- reaction Mo(CH3C(CH2)(CH3)N)* → Mo* + CH3C(CH2)(CH3)N* on Mo/N-terminated β-Mo2N(001): optB88-vdW//rev-vdW-DF2 (remark: the same calculation in rev-vdW-DF2 missed its lab check; the barrier may be too low, as DFT didn't follow the whole path) energy barrier for the surface reaction from the adsorbed initial state 0.96 eV
- I–Si bond cleavage in adsorbed SiI on Mo(321), leaving I* and Si*: RPBE//rev-vdW-DF2 (remark: the saddle is mainly another motion than the bond's breaking) energy barrier for the surface reaction from the adsorbed initial state 0.24 eV
- the reaction CH2NHCHC* → CHNHCHC* + H* on Ni(111): RPBE//rev-vdW-DF2 energy barrier for the surface reaction from the adsorbed initial state 0.54 eV
- the reaction CCHOH* → CHC* + OH* on Ru(0001): RPBE//rev-vdW-DF2 energy barrier for the surface reaction from the adsorbed initial state 0.86 eV
- reaction AlH(hfac)* → AlH* + hfac* on Al-terminated θ-CuAl2(001), hfac: hexafluoroacetylacetonate: RPBE//rev-vdW-DF2 (remark: the barrier may be too low, as DFT didn't follow the whole path; DFT didn't follow the whole path) energy barrier for the surface reaction from the adsorbed initial state 1.17 eV
- H-transfer step from adsorbed CF₃CHO to the Ir(211) surface, CF₃CHO* → CF₃CO* + H*: rev-vdW-DF2 (remark: this method missed its lab check) energy barrier for the surface reaction from the adsorbed initial state 0.26 eV, ETS − E(gas-phase reactant) -1.63 eV
- SiH₂F₂(ads) → SiHF₂(ads) + H(ads) on tetragonal MoSi₂(110) (Mo/Si termination): r2SCAN+rVV10//rev-vdW-DF2 (remark: the same calculation in rev-vdW-DF2 missed its lab check; it probably has a faster way to split; the top lies below the separated reactants or products) energy barrier for the surface reaction from the adsorbed initial state 0.07 eV, ETS − E(gas-phase reactant) -1.37 eV
- the reaction CH2CCHCCH2* → CH2CCHCCH* + H* on Al/Ni-terminated NiAl(110): optB88-vdW//rev-vdW-DF2 (remark: the same calculation in rev-vdW-DF2 missed its lab check) energy barrier for the surface reaction from the adsorbed initial state 1.11 eV
- reaction Rh(cyclo[CH2CH2CHCHCH2CHCHCH])(EtCp)* → Rh(EtCp)* + cyclo[CH2CH2CHCHCH2CHCHCH]* on Rh(111): rev-vdW-DF2 (remark: this method missed its lab check; DFT didn't follow the whole path) energy barrier for the surface reaction from the adsorbed initial state 1.01 eV
- the reaction (Cp)* → cyclo[CCHCHCHCH]* + H* on Al-terminated RuAl(100): r2SCAN+rVV10//rev-vdW-DF2 (remark: the same calculation in rev-vdW-DF2 missed its lab check) energy barrier for the surface reaction from the adsorbed initial state 1.67 eV
- reaction AlH(iPr-amd)* → Al(iPr-amd)* + H* on Cu(111), iPr-amd: N,N'-diisopropylacetamidinate: r2SCAN+rVV10//rev-vdW-DF2 (remark: the same calculation in rev-vdW-DF2 missed its lab check) energy barrier for the surface reaction from the adsorbed initial state 0.09 eV
- the reaction CHNH2* → NH2* + CH* on Al/Rh-terminated RhAl(110): r2SCAN+rVV10//rev-vdW-DF2 (remark: the same calculation in rev-vdW-DF2 missed its lab check) energy barrier for the surface reaction from the adsorbed initial state 1.01 eV